DFT results

Crystal	Space group	Theory	Remark	Energy of formation [eV per atom]
Cu2Pb3GeAs6	P1	r2SCAN	-	0.01
PtAu$_5$	Cmmm, #65	r2SCAN+rVV10	-	0.01
HfTiO$_6$	Pm, #6	r2SCAN	doubtful: it includes the strain energy of another functional's geometry	-2.43
GeSi$_2$C$_2$Sn	P3m1, #156	r2SCAN	-	0.45
CaAg2Ga3	P6/mmm	LDA	-	-0.32
As3AlN3Sb	Cm	PET-MAD-S 1.6 (machine-learned potential)	-	0.25
Sr$_4$AsBiO	I4mm, #107	r2SCAN+D3(BJ)-ATM	-	-1.82
CaCu$_2$SiSe$_4$	I$\bar{4}$2m, #121	r2SCAN+rVV10	-	-0.78
Zn2Sn2AsSb3	C2	HSE06	-	-0.15
Sc$_2$ZrN$_3$	Immm, #71	BEEF-vdW	-	-1.87
NaBiTi2O6	Imm2	MACE-MPA-0 (machine-learned potential)	-	-2.56
PtNi$_2$Ga	P4/mmm, #123	PET-OMat-S (machine-learned potential)	-	-0.37
Pt$_2$Cd$_2$SSe$_3$	R3m, #160	r2SCAN	-	-0.32
Mg3Zn3HfO8	C2/m	SevenNet-l3i5 (machine-learned potential)	-	-2.21
NaSr$_2$LiCl$_6$	R3, #146	vdW-DF2	-	-2.52
FeAlGe	P4/nmm, #129	LAK	doubtful: it includes the strain energy of another functional's geometry	0.15